DFT results

With r2SCAN+DMFT at 600 K with a fixed double counting, we obtain for NiCo2Fe3Si2 in Amm2 a relative change in ρ at one-tenth of the assumed scattering rate of 19 % and a paramagnetic-state electron thermal conductivity at 600 K from dynamical mean-field theory of 13.3 W/(m·K).
Calculations on Ru2MnGe in Fm-3m (double counting: fixed, bands: r2scan, kelvin: 600) with r2SCAN+DMFT at 600 K with a fixed double counting yield a relative change in ρ at one-tenth of the assumed scattering rate of 7 %, a paramagnetic-state power factor at 600 K from dynamical mean-field theory of 1.3 μW/(cm K²) and a paramagnetic-state electron thermal conductivity at 600 K from dynamical mean-field theory of 8.8 W/(m·K).
Calculations on Co5CdIn10 in Pm with r2SCAN+DMFT at 600 K with a fixed double counting yield a relative change in ρ at one-tenth of the assumed scattering rate of 48 %.
Calculations on IrMnO4 in Cmmm (u: 3.0, double counting: following, bands: r2scan, kelvin: 600) with r2SCAN+DMFT at 600 K with U = 3 eV yield a relative change in ρ at one-tenth of the assumed scattering rate of 69 %.
Calculations on TcIrMg2O6 in Pc (u: 4.0, double counting: following, bands: r2scan, kelvin: 600) with r2SCAN+DMFT at 600 K with U = 4 eV yield a relative change in ρ at one-tenth of the assumed scattering rate of 54 %.
Calculations on VO2 in P21/c (double counting: fixed, bands: r2scan, kelvin: 600) with r2SCAN+DMFT at 600 K with a fixed double counting yield a relative change in ρ at one-tenth of the assumed scattering rate of 13 % and a paramagnetic-state electron thermal conductivity at 600 K from dynamical mean-field theory of 3.3 W/(m·K).
Calculations on FeLaC2 in Amm2 (double counting: fixed, bands: r2scan, kelvin: 600) with r2SCAN+DMFT at 600 K with a fixed double counting yield a relative change in ρ at one-tenth of the assumed scattering rate of 67 %.
With r2SCAN+DMFT at 600 K with a fixed double counting, we obtain for Au6MnLi in Fm-3m (double counting: fixed, bands: r2scan, kelvin: 600) a relative change in ρ at one-tenth of the assumed scattering rate of 46 %.
With r2SCAN+DMFT at 600 K with a fixed double counting, we obtain for Cu3Co in P-6m2 (double counting: fixed, bands: r2scan, kelvin: 600) a relative change in ρ at one-tenth of the assumed scattering rate of 51 %.
With r2SCAN+DMFT at 600 K with J = 1.2 eV and a fixed double counting, we obtain for iron monotelluride in P63/mmc (j: 1.2, double counting: fixed, bands: r2scan, kelvin: 600) a relative change in ρ at one-tenth of the assumed scattering rate of 9 %, a paramagnetic-state power factor at 600 K from dynamical mean-field theory of 0.0 μW/(cm K²) and a paramagnetic-state electron thermal conductivity at 600 K from dynamical mean-field theory of 8.3 W/(m·K).
With r2SCAN+DMFT at 600 K with a fixed double counting, we obtain for V13O16 in I-43m (double counting: fixed, bands: r2scan, kelvin: 600) a relative change in ρ at one-tenth of the assumed scattering rate of 6 %, a paramagnetic-state power factor at 600 K from dynamical mean-field theory of 12.3 μW/(cm K²) and a paramagnetic-state electron thermal conductivity at 600 K from dynamical mean-field theory of 2.5 W/(m·K).
Calculations on CuNi6O12 in C2/m (double counting: following, bands: r2scan, kelvin: 600) with r2SCAN+DMFT at 600 K yield a relative change in ρ at one-tenth of the assumed scattering rate of 42 % and a paramagnetic-state electron thermal conductivity at 600 K from dynamical mean-field theory of 3.3 W/(m·K).
With r2SCAN+DMFT at 600 K with a fixed double counting, we obtain for Ni8Fe in I4/mmm (double counting: fixed, bands: r2scan, kelvin: 600) a relative change in ρ at one-tenth of the assumed scattering rate of 35 %, a paramagnetic-state power factor at 600 K from dynamical mean-field theory of 10.6 μW/(cm K²) and a paramagnetic-state electron thermal conductivity at 600 K from dynamical mean-field theory of 31.7 W/(m·K).
Calculations on Ga2Fe3Mn4 in P-1 with r2SCAN+DMFT at 600 K with a fixed double counting yield a relative change in ρ at one-tenth of the assumed scattering rate of 1 %, a paramagnetic-state power factor at 600 K from dynamical mean-field theory of 0.0 μW/(cm K²) and a paramagnetic-state electron thermal conductivity at 600 K from dynamical mean-field theory of 9.6 W/(m·K).
With r2SCAN+DMFT at 600 K with a fixed double counting, we obtain for Mn3CrDy3CaB16 in Pm (double counting: fixed, bands: r2scan, kelvin: 600) a relative change in ρ at one-tenth of the assumed scattering rate of 38 % and a paramagnetic-state electron thermal conductivity at 600 K from dynamical mean-field theory of 3.9 W/(m·K).
Calculations on VFe2Si in Fm-3m (double counting: fixed, bands: r2scan, kelvin: 600) with r2SCAN+DMFT at 600 K with a fixed double counting yield a relative change in ρ at one-tenth of the assumed scattering rate of 53 %.
Calculations on Sn2Mn3Li3 in P-3m1 with r2SCAN+DMFT at 600 K with a fixed double counting yield a relative change in ρ at one-tenth of the assumed scattering rate of 1 %, a paramagnetic-state power factor at 600 K from dynamical mean-field theory of 0.5 μW/(cm K²) and a paramagnetic-state electron thermal conductivity at 600 K from dynamical mean-field theory of 5.9 W/(m·K).
Calculations on cubic antiperovskite manganese copper nitride (double counting: fixed, bands: r2scan, kelvin: 600) with r2SCAN+DMFT at 600 K with a fixed double counting yield a relative change in ρ at one-tenth of the assumed scattering rate of 1 %, a paramagnetic-state power factor at 600 K from dynamical mean-field theory of 0.0 μW/(cm K²) and a paramagnetic-state electron thermal conductivity at 600 K from dynamical mean-field theory of 6.5 W/(m·K).
With r2SCAN+DMFT at 600 K with a fixed double counting, we obtain for IrCo8 in I4/mmm a relative change in ρ at one-tenth of the assumed scattering rate of 46 %.
With PBEsol+DMFT at 600 K with a fixed double counting, we obtain for Heusler Co2TiSn in Fm-3m (double counting: fixed, bands: pbesol, kelvin: 600) a relative change in ρ at one-tenth of the assumed scattering rate of 27 %, a paramagnetic-state power factor at 600 K from dynamical mean-field theory of 7.0 μW/(cm K²) and a paramagnetic-state electron thermal conductivity at 600 K from dynamical mean-field theory of 7.1 W/(m·K).
With r2SCAN+DMFT at 600 K with a fixed double counting, we obtain for Ga2Ru2FeMn in P-3m1 (double counting: fixed, bands: r2scan, kelvin: 600) a relative change in ρ at one-tenth of the assumed scattering rate of 7 %, a paramagnetic-state power factor at 600 K from dynamical mean-field theory of 0.0 μW/(cm K²) and a paramagnetic-state electron thermal conductivity at 600 K from dynamical mean-field theory of 9.9 W/(m·K).